Task: estimate the r2SCAN+U+rVV10 result for orthominasragrite (VO(SO$_4$)·5H$_2$O).
Answer: net magnetic moment μ 0.05 Bohr magnetons per atom

Task: estimate the r2SCAN+U result for La2NiFeO6 (C2/m).
Answer: net magnetic moment μ 0.60 Bohr magnetons per atom

Q: What does r2SCAN+U give for rhombohedral CsUCl$_6$ (R$\bar{3}$m, No. 166)?
A: The net magnetic moment μ is 0.00 Bohr magnetons per atom.

Task: estimate the r2SCAN result for trigonal CeAm$_2$O$_6$ (P$\bar{3}$m1, No. 164).
Answer: net magnetic moment μ 1.11 Bohr magnetons per atom

Task: estimate the r2SCAN+U result for rhombohedral KU$_2$(PO$_4$)$_3$ (R$\bar{3}$c, No. 167).
Answer: net magnetic moment μ 0.22 Bohr magnetons per atom

Q: What does r2SCAN+U give for KVMoF6 (P312)?
A: The net magnetic moment μ is 0.00 Bohr magnetons per atom.

Q: What does r2SCAN give for Ti6Ir5Pt (C2/m)?
A: The net magnetic moment μ is 0.00 Bohr magnetons per atom.

Q: What does r2SCAN+rVV10 give for hexagonal Sr$_{10}$Bi$_3$Sb$_3$ (P$\bar{6}$2m, No. 189)?
A: The net magnetic moment μ is 0.12 Bohr magnetons per atom.

Task: estimate the r2SCAN result for monoclinic CuHgH$_2$F$_6$ (P2$_1$/c, No. 14).
Answer: net magnetic moment μ 0.00 Bohr magnetons per atom

Task: estimate the r2SCAN+rVV10 result for Na3UTe4 (P2/c).
Answer: net magnetic moment μ 0.00 Bohr magnetons per atom

Task: estimate the r2SCAN+U result for FeTi3(PO4)6 (R3).
Answer: net magnetic moment μ 0.24 Bohr magnetons per atom

Task: estimate the r2SCAN result for NaLiCr2N4 (I-4).
Answer: net magnetic moment μ 0.25 Bohr magnetons per atom

Task: estimate the r2SCAN result for YbPdSb (F-43m).
Answer: net magnetic moment μ 0.16 Bohr magnetons per atom

Q: What does r2SCAN give for orthorhombic Ni$_3$VTe$_2$S$_2$ (Cmm2, No. 35)?
A: The net magnetic moment μ is 0.25 Bohr magnetons per atom.

Q: What does r2SCAN+rVV10 give for monoclinic La$_4$RhAsTe$_2$ (P2/m, No. 10)?
A: The net magnetic moment μ is 0.05 Bohr magnetons per atom.

Task: estimate the r2SCAN result for tetragonal Ba$_4$SrCa$_4$ (I4/mmm, No. 139).
Answer: net magnetic moment μ 0.00 Bohr magnetons per atom

Q: What does r2SCAN give for monoclinic Ba$_8$RhIn$_2$ (C2/m, No. 12)?
A: The net magnetic moment μ is 0.02 Bohr magnetons per atom.

Q: What does r2SCAN give for orthorhombic CaCoRu$_2$B$_2$ (Cmmm, No. 65)?
A: The net magnetic moment μ is 0.00 Bohr magnetons per atom.

Q: What does r2SCAN give for trigonal CeAl$_2$Ge$_2$ (P$\bar{3}$m1, No. 164)?
A: The net magnetic moment μ is 0.00 Bohr magnetons per atom.

Task: estimate the r2SCAN+rVV10 result for Fr2NpCl6 (Fm-3m).
Answer: net magnetic moment μ 0.33 Bohr magnetons per atom

Task: estimate the r2SCAN+rVV10 result for hexagonal K$_6$MnS$_4$ (P6$_3$mc, No. 186).
Answer: net magnetic moment μ 0.00 Bohr magnetons per atom

Q: What does r2SCAN+rVV10 give for monoclinic K$_3$AcNp$_2$Se$_6$ (C2/m, No. 12)?
A: The net magnetic moment μ is 0.67 Bohr magnetons per atom.

Task: estimate the r2SCAN result for cubic Zr$_3$Co$_6$Ga$_2$ (Im$\bar{3}$m, No. 229).
Answer: net magnetic moment μ 0.67 Bohr magnetons per atom

Task: estimate the r2SCAN+U result for double perovskite NiMnIn$_2$O$_6$.
Answer: net magnetic moment μ 0.50 Bohr magnetons per atom

Q: What does r2SCAN give for monoclinic Cr$_2$FeIr$_8$ (C2/m, No. 12)?
A: The net magnetic moment μ is 0.00 Bohr magnetons per atom.

Task: estimate the r2SCAN result for Ti2Co2Ga (Immm).
Answer: net magnetic moment μ 0.00 Bohr magnetons per atom

Task: estimate the r2SCAN result for Hf3Co5B2 (P4/mbm).
Answer: net magnetic moment μ 0.00 Bohr magnetons per atom

Q: What does r2SCAN+U give for VP2O6 (C2/c)?
A: The net magnetic moment μ is 0.00 Bohr magnetons per atom.

Q: What does r2SCAN+rVV10 give for Rb3TaCl7 (P4/mbm)?
A: The net magnetic moment μ is 0.09 Bohr magnetons per atom.

Q: What does r2SCAN give for tetragonal Ce$_2$Hf$_2$O$_5$Se$_2$ (I4/mmm, No. 139)?
A: The net magnetic moment μ is 0.18 Bohr magnetons per atom.

Task: estimate the r2SCAN result for Li₃RuCl₈ (C222).
Answer: net magnetic moment μ 0.00 Bohr magnetons per atom

Q: What does r2SCAN give for monoclinic Zr$_2$MnSi$_2$ (C2/m, No. 12)?
A: The net magnetic moment μ is 0.00 Bohr magnetons per atom.